Computed values

We ran r²SCAN+rVV10 on Y7CoCl12 (R-3) and found that its 4d-projected electron count per Y site in the occupied bands is 1.8, its occupied Y 4d band center relative to the valence band maximum is -3.13 eV, its 3d-projected electron count per Co site in the occupied bands is 7.8, its occupied Co 3d band center relative to the valence band maximum is -1.85 eV, its 3p-projected electron count per Cl site in the occupied bands is 5.4 and its occupied Cl 3p band center relative to the valence band maximum is -6.04 eV.

When Sn2PdNiSr (I-4m2, tetragonal) is calculated with r²SCAN, the Sr 4d PDOS at EF (states/eV/Sr atom) is 0.48, the Ni 3d PDOS at EF (states/eV/Ni atom) is 0.79, the Pd 4d PDOS at EF (states/eV/Pd atom) is 0.28, the Sn 5s PDOS at EF (states/eV/Sn atom) is 0.053 and the Sn 5p PDOS at EF (states/eV/Sn atom) is 0.50.

We ran r²SCAN on Al4NiMg (Cmcm, orthorhombic) and found that its mean Bader basin volume V_Bader of Mg is 6.5 Å3, its mean Bader basin volume V_Bader of Ni is 29.8 Å3 and its mean Bader basin volume V_Bader of Al is 15.3 Å3.

We ran r²SCAN on ZnAu6Ba12 (Im-3, cubic) and found that its formation enthalpy is -0.50 eV atom⁻¹.

We ran r²SCAN on Y2Ru5B4 (Fmmm) and found that its modulus of rigidity is 75.4 GPa, its Young's modulus (Y) is 201 GPa, its Poisson's ratio (μ) is 0.33, its theoretical density is 8.04 g/cm³, its modulus of hydrostatic compression is 197 GPa and its elastic anisotropy index Aᵁ is 0.48.

We ran r²SCAN+U on LuCrO2 (P2/c) and found that its conduction-band effective mass along c is 0.21 m_e, its electron effective mass along b is 0.43 m_e and its me* (⊥ bc) is 8.2 m_e.

When LaPdCd2 (Cmcm) is calculated with r²SCAN, the Drude plasma energy ħΩ_p is 3.40 eV, the root-mean-square Fermi velocity is 5.00 ×10⁵ m/s, the bulk resistivity × electron mean free path is 22.9 ×10⁻¹⁶ Ω m², the min. plasma freq. is 2.41 eV, the maximum plasma energy ħω_p is 4.38 eV and the ρλ product along the best axis is 14.2 ×10⁻¹⁶ Ω m².

When Ga2ZnLa5 (I4/mcm, tetragonal) is calculated with r²SCAN, the shortest Ga–Ga distance is 2.56 angstrom, the NN La–Ga separation is 3.21 angstrom and the NN La–Zn separation is 3.30 angstrom.

We ran r²SCAN on InZnZr3 (P2_1/m, monoclinic) and found that its elastic constant C44 is 22.4 GPa, its elastic constant C55 is 22.7 GPa, its elastic constant C66 is 51.1 GPa, its elastic constant C15 is -12.0 GPa, its elastic constant C25 is 5.6 GPa and its elastic constant C35 is 11.0 GPa.

When Sr2MgTaO6 (Fm-3m) is calculated with r²SCAN, the O atomic magnetic moment μ(O) is 0.17 μ_B.

When Cd2Ba2O2SeS (P3m1, trigonal) is calculated with r²SCAN+rVV10, the formation enthalpy is -1.90 eV atom⁻¹.

When C5H3N3O2 (P2_1/c, monoclinic) is calculated with r²SCAN+rVV10, the E above hull is 173 meV atom⁻¹, the E_coh per atom is 5.36 eV atom⁻¹ and the theoretical density is 1.76 g/cm³.

When NbAuSe2 (P6_3/mmc, hexagonal) is calculated with r²SCAN, the EFG tensor eigenvalue Vzz for Nb is -6.03 ×10²¹ V/m², the Nb quadrupolar asymmetry parameter ηQ is 0.00, the magnitude of the Nb quadrupole coupling constant is 46.7 MHz, the position of the highest-frequency peak in the niobium NQR spectrum is 7.78 MHz, the EFG tensor eigenvalue Vzz for Se is 12.2 ×10²¹ V/m² and the Se quadrupolar asymmetry parameter ηQ is 0.00.

When ErHBrCl (P-3m1, trigonal) is calculated with r²SCAN+rVV10 shifted to the HSE06 gap, the ordinary index no at 589 nm (E ⊥ c) is 2.11 and the refractive index along the c axis at 589 nm is 2.01.

We ran r²SCAN+rVV10 on Rb6IBr2Cl3 (C2/m, monoclinic) and found that its V/N is 38.9 Å³ per atom.

When ScRh5Zn4 (P4/mmm) is calculated with r²SCAN, the Drude plasma energy ħΩ_p is 5.73 eV, the root-mean-square Fermi velocity is 6.54 ×10⁵ m/s, the bulk resistivity × electron mean free path is 10.1 ×10⁻¹⁶ Ω m², the min. plasma freq. is 4.96 eV, the maximum plasma energy ħω_p is 6.08 eV and the ρλ product along the best axis is 8.89 ×10⁻¹⁶ Ω m².

When Pd4MoNb (Pmmm, orthorhombic) is calculated with r²SCAN, the elastic constant C11 is 358 GPa, the elastic constant C12 is 196 GPa, the elastic constant C13 is 108 GPa, the elastic constant C22 is 314 GPa, the elastic constant C23 is 185 GPa and the elastic constant C33 is 386 GPa.

When WScBiO6 (P-31c, trigonal) is calculated with r²SCAN, the bulk modulus B0 is 142 GPa.

When Al3Hf2Mg (P6_3/mmc, hexagonal) is calculated with r²SCAN, the magnetization is 0.064 T and the degree of spin polarisation at the Fermi energy is -20 %.

When HfFe2Sb (Fm-3m, cubic) is calculated with r²SCAN, the σ_abs/V for a small spherical nanoparticle in water at λ = 400–700 nm is 9.1 μm²/μm³ and the σ_abs/V for a small spherical nanoparticle in water at λ = 700–1350 nm is 5.6 μm²/μm³.

When La3Rh2PdSn3 (P-62m) is calculated with r²SCAN (remark: metallic, and in good metals electrons carry most of the heat), the B/G ratio is 2.44, the longitudinal acoustic velocity is 4.16 km s⁻¹, the transverse elastic wave velocity vt is 2.14 km s⁻¹, the Debye velocity is 2.40 km s⁻¹, the Debye temperature is 250 K and the κL,min is 0.58 W/mK.

We ran r²SCAN on CuPtLa2 (P2_1/m, monoclinic) and found that its mean net atomic charge of La from Bader analysis is 1.36 e, its mean net atomic charge of Pt from Bader analysis is -1.80 e and its mean net atomic charge of Cu from Bader analysis is -0.92 e.

We ran r²SCAN+rVV10 shifted to the HSE06 gap on C6H4BO2Br (C2/c, monoclinic) and found that its long-wavelength limit of the optical refractive index n∞ is 1.78, its electronic part of the relative permittivity (εel) is 3.17, its real part of the complex refractive index at 589 nm is 1.82, its long-wavelength birefringence is 0.421, its birefringence at 589 nm is 0.468 and its Abbe number Vd is 25.

We ran r²SCAN on LaNi4Sn2 (I4/mcm) (remark: metallic, and in good metals electrons carry most of the heat) and found that its B/G ratio is 3.42, its longitudinal acoustic velocity is 4.52 km s⁻¹, its transverse elastic wave velocity vt is 2.07 km s⁻¹, its Debye velocity is 2.33 km s⁻¹, its Debye temperature is 272 K and its κL,min is 0.74 W/mK.

We ran r²SCAN on Zn6HfY2 (P6/mmm, hexagonal) and found that its bulk modulus B0 is 87 GPa.

When In2RuZr6 (P-62m, hexagonal) is calculated with r²SCAN, the Zr 4d PDOS at EF (states/eV/Zr atom) is 1.22, the Ru 4d PDOS at EF (states/eV/Ru atom) is 0.46, the In 5s PDOS at EF (states/eV/In atom) is 0.023 and the In 5p PDOS at EF (states/eV/In atom) is 0.34.

When C2H3MnN9O (P2_1/c, monoclinic) is calculated with r²SCAN+rVV10, the magnitude of the O quadrupole coupling constant is 7.26 MHz and the position of the highest-frequency peak in the oxygen NQR spectrum is 1.98 MHz.

When Zn5AuCa2 (Cmcm, orthorhombic) is calculated with r²SCAN, the Fermi-level density of states is 0.43 per eV per atom.

When PdRu2V (P4/mmm, tetragonal) is calculated with r²SCAN, the mean net atomic charge of V from Bader analysis is 1.22 e, the mean net atomic charge of Ru from Bader analysis is -0.31 e and the mean net atomic charge of Pd from Bader analysis is -0.60 e.

When SnMnLaBaO6 (Cm, monoclinic) is calculated with r²SCAN+U, the E_VBM − E_VBM(opposite spin) is 1.21 eV and the energy separation between the spin-up and spin-down conduction band minima is 1.78 eV.

We ran r²SCAN on CrScS3 (R-3, rhombohedral) and found that its E above hull is 61 meV atom⁻¹, its E_coh per atom is 4.84 eV atom⁻¹ and its theoretical density is 3.36 g/cm³.

When Mo2BiRbO8 (P2_1/c, monoclinic) is calculated with r²SCAN shifted to the HSE06 gap, the long-wavelength limit of the optical refractive index n∞ is 2.12, the electronic part of the relative permittivity (εel) is 4.51, the real part of the complex refractive index at 589 nm is 2.20, the long-wavelength birefringence is 0.062, the birefringence at 589 nm is 0.080 and the Abbe number Vd is 21.